First-principles data

Ag2AuCa4 (R-3m), neutral C interstitial (C_i), 28-atom supercell; r2SCAN+SOC; electronic density of states near the Fermi level (within about 0.4 eV): 0.576 states/eV per atom
NbTaHfC3 (P4mm); r2SCAN+D3(BJ)+SOC; electronic density of states near the Fermi level (within about 0.4 eV): 0.288 states/eV per atom
Ga2La (P6/mmm); BEEF-vdW; electronic density of states near the Fermi level (within about 0.4 eV): 0.623 states/eV per atom
W2La3N6 (I4/mmm); N12; electronic density of states near the Fermi level (within about 0.4 eV): 0.412 states/eV per atom
HfZrTi4N6 (P3m1), neutral Zr vacancy, 48-atom cell; HSE12s; electronic density of states near the Fermi level (within about 0.4 eV): 0.306 states/eV per atom
NiIr4 (C2/m), substitutional Mn impurity at the Ir site (Mn_Ir), on 1 of 24 sublattice sites; HSE06 hybrid DFT; electronic density of states near the Fermi level (within about 0.4 eV): 0.582 states/eV per atom; spin polarisation in the vicinity of the Fermi level: -7.13 %; M_tot per cell: 12.59 Bohr magnetons; largest local magnetic moment (spin contribution): 3.907 Bohr magnetons
PtNiAl3 (P3m1); HSE06 hybrid DFT; electronic density of states near the Fermi level (within about 0.4 eV): 0.177 states/eV per atom
SrScSb (P4/nmm), neutral Sc-on-Sb antisite, 24-atom cell; DFT (PBEsol); electronic density of states near the Fermi level (within about 0.4 eV): 1.233 states/eV per atom
W5Ti3 (C2/m), neutral W vacancy (V_W) (next to 2 Ti and 6 W), 24-atom supercell; HSE06 hybrid DFT; electronic density of states near the Fermi level (within about 0.4 eV): 0.737 states/eV per atom
BiZr2Sc2As (I4mm), neutral Sc vacancy (V_Sc) (9-fold site), 30-atom supercell; vdW-DF3-opt2; electronic density of states near the Fermi level (within about 0.4 eV): 0.851 states/eV per atom
Mg2Rh3In (P4/mmm), Sn substituting for In, 1 in 4; DFT (PBEsol); electronic density of states near the Fermi level (within about 0.4 eV): 0.456 states/eV per atom
YMg2Si2 (P4/mmm), neutral Si antisite on the Mg site (Si_Mg) (site 2 of 2), 30-atom supercell; HSE06 hybrid DFT; electronic density of states near the Fermi level (within about 0.4 eV): 0.298 states/eV per atom
RuLa3 (Pnma), substitutional Zr impurity at the La site (Zr_La) (site 1 of 2), Zr doping level: 4.17%; HSE06 hybrid DFT; electronic density of states near the Fermi level (within about 0.4 eV): 0.892 states/eV per atom
SnCuPd2 (P4/mmm); r2SCAN+SOC; electronic density of states near the Fermi level (within about 0.4 eV): 0.398 states/eV per atom
Ga2In6Sr (P4/mmm), neutral C interstitial (C_i), 36-atom supercell; SG4; electronic density of states near the Fermi level (within about 0.4 eV): 0.419 states/eV per atom
AlTa (I4_1/amd); DFT (PBEsol); electronic density of states near the Fermi level (within about 0.4 eV): 0.588 states/eV per atom